HoPdAs (Pnma) by DFT-r2SCAN => volume 18.9 Å³/atom
Co$_{2}$CuSe$_{3}$ (P3m1) by r2SCAN+rVV10 => energy of formation -0.23 eV/atom
TaCo$_{7}$O$_{12}$ (P1) by r2SCAN+U => energy of formation -1.49 eV/atom
IrGa$_{2}$O$_{5}$ (P2$_{1}$/c) by DFT-r2SCAN => volume 10.0 Å³/atom
NiAs-type BaO (P63/mmc) by derived from diffusion Monte Carlo on cohesion (with LDA's fixed nodes) and from the RPA on formation and cohesion (on r2SCAN's orbitals) => shortfall of the RPA's cohesive energy 0.19 eV per atom
NiLaSb (F$\bar{4}$3m) by DFT-r2SCAN => density 7.37 g/cm³, energy above competing phases 88 meV/atom, cohesive energy 4.64 eV/atom
GaY$_{4}$N$_{5}$ (Pca2$_{1}$) by DFT-r2SCAN => volume 14.1 Å³/atom
MgHfTa2N4 (Pmma) by DFT-r2SCAN => energy of formation -1.57 eV/atom
β-LiUO$_{6}$As by DFT-r2SCAN => volume 14.5 Å³/atom
AgTaS3 (P-1) by G0W0@r2SCAN (with r2SCAN's spin-orbit coupling added) => calculated least direct gap by G0W0 with spin-orbit coupling 1.67 eV, calculated excess of the least direct gap over the band gap by G0W0 with spin-orbit coupling 0.38 eV
Ga$_{3}$CrV$_{4}$ (P4/mmm) by DFT-r2SCAN => bulk modulus 111 GPa
Li$_{5}$BO$_{4}$ (Pbca) by DFT-r2SCAN => volume 7.9 Å³/atom
SrLa2MnAl2O9 (P4/nmm) by DFT-HSE06 => energy of formation -3.06 eV/atom
Ru$_{2}$Ge (Pnma) by DFT-r2SCAN => shear modulus 99 GPa, Young's modulus 263 GPa
Sr2CrMn2P2O2 (I4/mmm) by DFT-r2SCAN => energy of formation -1.72 eV/atom
CrPdSe$_{3}$ (P2/m) by r2SCAN+rVV10 => energy of formation -0.50 eV/atom
MoBeN$_{2}$ (R3m) by DFT-r2SCAN => bulk modulus 291 GPa
ZnAl2S4 (P1), (001) surface by DFT-r2SCAN => surface energy 0.33 J/m2
Ni$_{8}$Co$_{8}$Li$_{13}$H$_{15}$ (I4/mmm) by DFT-r2SCAN => energy of formation -0.25 eV/atom
Fe5N (C2/m) by DFT-r2SCAN => volume 10.9 Å³/atom
Sn$_{5}$Cr$_{3}$Y$_{2}$ (Imma) by DFT-r2SCAN => density 6.82 g/cm³, energy above competing phases 37 meV/atom, cohesive energy 3.85 eV/atom, states at Fermi level 0.28 per eV per atom
MoCuF$_{5}$ (P$\bar{1}$) by r2SCAN+U => largest atomic moment 1.69 μB, magnetisation 0.00 T
Al$_{2}$Ir (110) (Fm$\bar{3}$m) by DFT-r2SCAN => work function 4.54 eV
BeTi (Pm$\bar{3}$m) by DFT-r2SCAN => density 3.76 g/cm³, energy above competing phases 27 meV/atom, cohesive energy 4.40 eV/atom, states at Fermi level 0.24 per eV per atom